DFT results

α-NaH₂N, under uniaxial strain of +1.5% in the [001] direction
functional: GGA-PBE
m_e*: 0.44 m_e

WGeO₄ [R-3m, No. 166]
functional: SCAN
remark: doubtful: it includes the strain energy of another functional's geometry
E_form: -1.69 eV per atom

Zn₄S₃O [P3m1, No. 156], +2% (0001) biaxial strain
functional: GGA-PBEsol
unit cell dimension a: 3.734 Å
c lattice constant: 11.71 Å
ρ_calc: 4.388 g/cm^3
avg. NN distance r_NN: 2.198 Å
min. Zn–1NN distance: 1.950 Å
distance from zinc to the furthest atom in its first coordination sphere: 2.326 Å

NbSrO₂Te [P4/mmm, No. 123]
functional: GGA-PBE
density of states within about 0.2 eV of the Fermi energy: 0.405 states/eV per atom

elpasolite Cs2LiLaCl6 [Fm-3m], at 3 GPa
functional: GGA-PBE
lowest zone-center optical phonon frequency (negative if imaginary): 19.78 cm⁻¹
average ε_∞: 3.073

NbTiGe₂Si₂ [F222, No. 22], under uniaxial strain of +1% in the [010] direction
functional: GGA-PBE
density of states within about 0.2 eV of the Fermi energy: 0.302 states/eV per atom
strain-induced change in total energy: 1.267 meV/atom
σ (uniaxial, tension positive): 2.486 GPa

Sn2GeSiO8 [Cmm2]
functional: GGA-PBEsol
unit cell dimension a: 6.407 Å
lattice parameter b: 6.422 Å
c lattice constant: 6.027 Å
ρ_calc: 6.241 g/cm^3
avg. NN distance r_NN: 1.874 Å
min. O–1NN distance: 1.803 Å

tantalum molybdenum carbide (Ta₄MoC₅) [R-3m, No. 166]
functional: LDA
calculated bandgap: 0.00 eV